Ag2InAlTe4 (I-4) by revTPSS => volumetric mass density 5.62 g/cm³
hexagonal cobalt beryllium boride CoBeB (P-62m) by r²SCAN => volumetric mass density 5.81 g/cm³, signed distance to the hull of all other phases (positive above) 42 meV per atom, density of states at the Fermi energy 0.22 per eV per atom
PtGe2S2 (R-3) by r2SCAN+rVV10 => volumetric mass density 6.81 g/cm³, signed distance to the hull of all other phases (positive above) 86 meV per atom, cohesive energy Ec 4.53 eV per atom, density of states at the Fermi energy 0.03 per eV per atom
Si3As2O9 (P-62c) by r²SCAN => volumetric mass density 2.83 g/cm³, signed distance to the hull of all other phases (positive above) 58 meV per atom, cohesive energy Ec 5.57 eV per atom
TiNbS (P4/nmm) by rev-vdW-DF2 => volumetric mass density 5.84 g/cm³, signed distance to the hull of all other phases (positive above) 103 meV per atom, density of states at the Fermi energy 0.60 per eV per atom
monoclinic In₄Hg₂O₂S₅Cl₂ (Pm) by r2SCAN+rVV10 => volumetric mass density 5.38 g/cm³, signed distance to the hull of all other phases (positive above) 41 meV per atom, cohesive energy Ec 3.37 eV per atom
rhombohedral intermetallic TaVW₅Re (R3m) by r²SCAN => volumetric mass density 17.78 g/cm³, signed distance to the hull of all other phases (positive above) 42 meV per atom, density of states at the Fermi energy 0.32 per eV per atom
NaMoO2 (P-1) by r²SCAN => volumetric mass density 5.93 g/cm³, signed distance to the hull of all other phases (positive above) 15 meV per atom, cohesive energy Ec 5.04 eV per atom
monoclinic Re₂WV₅Th₃Lu₅B₃₂ (Pm) by r²SCAN => volumetric mass density 9.13 g/cm³, signed distance to the hull of all other phases (positive above) 30 meV per atom, cohesive energy Ec 6.63 eV per atom, density of states at the Fermi energy 0.04 per eV per atom
rhombohedral aluminum chromium rhodium oxide AlCr₆Rh₃O₂₄ (R3) by r2SCAN+U => volumetric mass density 3.51 g/cm³, signed distance to the hull of all other phases (positive above) 23 meV per atom
orthorhombic potassium zinc aluminum phosphide KZnAl₂P₃ (Ama2) by r²SCAN => volumetric mass density 2.69 g/cm³, signed distance to the hull of all other phases (positive above) 78 meV per atom, cohesive energy Ec 3.42 eV per atom
orthorhombic Cu₂NaAsS₄ (Pmn2₁) by r²SCAN => volumetric mass density 3.62 g/cm³, signed distance to the hull of all other phases (positive above) 38 meV per atom, cohesive energy Ec 3.42 eV per atom
distorted perovskite HfCaS₃ by r2SCAN+rVV10 => volumetric mass density 4.84 g/cm³, signed distance to the hull of all other phases (positive above) 19 meV per atom, cohesive energy Ec 5.69 eV per atom
Sn4O2IBrF2 (Pmna) by MS2 => volumetric mass density 5.87 g/cm³
rhombohedral yttrium carbide Y₅C₃ (R-3m) by r²SCAN => volumetric mass density 4.57 g/cm³, signed distance to the hull of all other phases (positive above) 13 meV per atom, cohesive energy Ec 5.85 eV per atom, density of states at the Fermi energy 0.35 per eV per atom
orthorhombic intermetallic Cs₂YAuBi₂ (Ibam) by r²SCAN => volumetric mass density 6.23 g/cm³, signed distance to the hull of all other phases (positive above) 133 meV per atom, cohesive energy Ec 2.86 eV per atom